First-principles data

3-atom Ta cluster on bare θ-TaN(0001), ending in Ta, lowest flat-lying form by PBEsol → d_min(Ta-Ta) in the cluster 2.63 Å, nearest-neighbour distance to surface Ta 2.67 Å, net atomic charge summed over the cluster, Bader method -0.30 e, total Hirshfeld spin moment of the cluster 0.0 μB, energy to detach the cluster from the support with its shape held frozen (positive if bound) 13.92 eV
Ta_2/NH-TiN(111) (full NH layer on the next N sites), lowest form found, including any reaction with the surface by r2SCAN+rVV10 (remark: it reacts with the surface, and a lower structure may well be missing; an idealized termination) → d_min(Ta-Ta) in the cluster 2.85 Å, nearest-neighbour distance to surface H 1.84 Å, net atomic charge summed over the cluster, Bader method 3.79 e, total Hirshfeld spin moment of the cluster 0.4 μB, energy to detach the cluster from the support with its shape held frozen (positive if bound) 13.09 eV